Calculated properties

single Cu adatom on Cu(110) under 3% biaxial compressive strain / transition-state theory on RPBE with r2SCAN+rVV10's prefactor (remark: not checked against measurements; the prefactor is assumed, and may be tenfold off) / adatom-surface atom exchange rate per path at 25 °C 1.4e+09 s⁻¹ / adatom-surface atom exchange rate per path at 100 °C 6.9e+09 s⁻¹ / adatom-surface atom exchange rate per path at 250 °C 4.3e+10 s⁻¹ / adatom-surface atom exchange rate per path at 400 °C 1.2e+11 s⁻¹
Si2N2O in Cmc21, N antisite on the O site next to a C atom occupying a N lattice site (N_O–C_N), charge -1, spin 1/2, about C1 symmetry, nucleus: N with 3 Si at 1.72 to 1.73 Å, 2.87 Å from the atom with the most spin / DFT-HSE06 / p-orbital spin population in the atom's PAW sphere 0.013 electrons
reactant complex of the gas-phase abstraction Ru(C6H6)(chd) + Br → Ru(cyclo[CH2CHCHCHCHCH])(C6H6) + HBr, doublet; chd: 1,3-cyclohexadiene / ωB97X-D3(BJ) / molar entropy at 298 K and 1 bar referenced to the isolated reactants -99.1 J/(mol K) / r(Ru–Br) for the extra bond linking the two reactants 2.45 Å / Mayer bond order of the additional Ru–Br bond between the two reactants 0.81 / Hirshfeld fragment charge (first reactant) 0.38 e / total spin population on the atoms of the first reactant 0.93
2-atom W cluster on the bare IrO2(110) surface, minimum-energy configuration found, non-reacted with the surface / RPBE (remark: the same calculation in r2SCAN+rVV10 missed its lab check; the thin slab distorts) / formation energy per metal atom (reference: bulk metal) 1.26 eV / average energy per atom needed to remove all atoms of the cluster from the surface to vacuum as free atoms 6.40 eV
amorphous InGaO_x (In/Ga = 3/1), In atom (bonded to 5 O; 3.38 Å from the defect) at an O vacancy holding two H (charge 0; as two H on metals; the missing O was bonded to 4 In; nearest metals In at 2.2 Å, In at 2.2 Å, In at 2.2 Å, In at 2.4 Å and In at 3.7 Å) / DFT-r2SCAN (remark: not checked against measurements; a learned potential made the glass; with the core hole its sign may differ) / In 1s binding energy shift without final-state effects, relative to the In average in the defect-free film 0.25 eV / initial-state In 1s core-level binding energy shift relative to the same atom in the defect-free structure -0.01 eV
rearranged form of amorphous Al2O3 with OH, recoil ejection of OH from the surface, kick along the outward normal to the group OH as a whole, which has 1 O-Al bond to the surface and whose O lies 0.41 Å below the highest atom, 1.11 nm² cell at 0 K / DFT-r2SCAN (remark: a learned potential made the glass) / interatomic distance in the O–Al bond to the surface before momentum transfer 1.74 Å / O-H bond length within the group before the kick 0.97 Å / pre-recoil total Bader charge of the fragment -0.79 e / pre-recoil Bader charge QB of the O that receives the kick -1.44 e / mean partial charge from Bader analysis on the aluminum attached to it before momentum transfer 2.47 e
reaction Pt(MeCp)(CH3)3(g) + 3/8 CH3OH(g) → Pt(s) + cyclo[C(CH2)CHCHCHCH](g) + 3/2 C2H2(g) + 3/8 CO(g) + 17/4 H2(g) / RPBE//rev-vdW-DF2 (remark: this method missed its lab check, putting depositions too far uphill) / electronic energy change of the reaction, ΔE 5.04 eV / Gibbs free energy of reaction at 200 °C and 1 bar partial pressure of each gas 0.53 eV / Gibbs free energy of reaction at 300 °C and 1 bar partial pressure of each gas -0.20 eV / Gibbs free energy of reaction at 400 °C and 1 bar partial pressure of each gas -0.94 eV
YAG (Y3Al5O12) in Ia-3d, K atom occupying an Al lattice site (K_Al), at the 16a Wyckoff position with 6 O nearest neighbours, average distance 1.92 Å / DFT-HSE06 (remark: this charge state isn't settled) / minimum K–O interatomic distance in charge state +2 2.33 Å / off-center displacement of K (charge state +2) 0.65 Å / minimum K–O interatomic distance in charge state 0 2.37 Å / off-center displacement of K (charge state 0) 0.27 Å / minimum K–O interatomic distance in charge state -1 2.35 Å / off-center displacement of K (charge state -1) 0.17 Å
cubic BAs in F-43m, Fe interstitial (Fe_i), defect conc. 1E20/cm3, q = +1, 3 unpaired e⁻, excl. free-carrier scattering / r2SCAN + T-matrix and Boltzmann transport (remark: this method missed its lab check on dopants that give free carriers; leaves out scattering by the defect's spin or reorientation; rough, as its electronic state depends on the k-points) / LTC at 300 K with a 20 nm boundary MFP 17.1 W/m·K / LTC at 300 K with a 100 nm boundary MFP 40.3 W/m·K / LTC at 300 K with a 1000 nm boundary MFP 74.6 W/m·K
amorphous InGaZnO4 of low density (5.24 g/cm³), O atom (bonded to 2 In and 1 Ga; 3.42 Å from the defect) at an O vacancy with one H 3.7 Å away (charge -1; as H on metal; the missing O was bonded to 1 In and 2 Zn; the metals nearest to the vacant site are In at 1.7 Å, Zn at 1.8 Å, Zn at 1.9 Å, Zn at 2.5 Å and Zn at 3.2 Å) / LAK on r2SCAN geometries (remark: such values missed their lab check; a learned potential made the glass; metals trap two of the electrons, and in HSE06 such forms are almost never as stable as charge +1) / ¹⁷O NMR quadrupolar coupling parameter C_Q 5.21 MHz
O at the N site near the interface of pseudomorphic Al0.25Ga0.75N on a GaN(0001) substrate, 4.2 Å from the Al0.25Ga0.75N/Ga-face GaN(0001) interface (interface 1), on the GaN side / TASK (remark: one site in one model; shallow levels aren't counted) / sole stable charge state within the GaN band gap 1 e
Sn_5 on W(110)-(2×1)-O (0.5 ML, threefold hollow sites), minimum-energy configuration found, non-reacted with the surface / r2SCAN+rVV10 (remark: this method missed its lab check; a larger cell may hold a lower, longer shape; the flat form isn't level) / reaction energy for cluster(N) → cluster(N−1) + isolated adatom, all adsorbed 0.08 eV
gas-phase dissociative electron attachment e⁻ + GeCl2(OEt) → GeCl(OEt) + Cl⁻ / CCSD(T)//ωB97X-D3(BJ) (remark: not checked against measurements) / minimum energy thermochemically required for the reaction at 0 K -1.75 eV
gas-phase proton-transfer reaction TiH2Br2 + H2 → TiH3Br + HBr / ωB97X-D3(BJ) / distance between the Ti and Br atoms of the reacting bond in the first reactant 2.31 Å / Mayer bond order (MBO) of the reactive Ti–Br bond in the first reactant 1.17 / Hirshfeld charge q_Ti in reactant 1 0.41 e / reacting H–H bond distance in reactant 2 0.76 Å / Mayer bond index of the reacting H–H bond of the second reactant 1.00
layered hexagonal (held flat) ZnS with Mg on 50% of the cation sites, stress-free, one quasi-random Zn24Mg24S48 cell / r2SCAN+rVV10 (remark: not checked against measurements) / ΔE vs. wurtzite (B4) 202.6 meV per formula unit
initially bare Ru(0001), then modified (added Br: 1.3 per nm²), recoil ejection of Br from the surface, kick along the outward normal to the Br atom, which has 3 Br-Ru bonds to the surface and is outermost, 0.76 nm² cell at 0 K / r2SCAN molecular dynamics (remark: this method missed its lab check on differences between elements' cohesive energies; from the kinematics of one elastic head-on hit from behind, so not a sputtering threshold) / E_min for He ions to deliver the threshold recoil 20.9 eV / E_min for Ne ions to deliver the threshold recoil 5.91 eV / E_min for Ar ions to deliver the threshold recoil 4.28 eV / E_min for Kr ions to deliver the threshold recoil 3.81 eV / E_min for Xe ions to deliver the threshold recoil 4.04 eV / minimum incident electron energy to transfer the threshold recoil energy 124 keV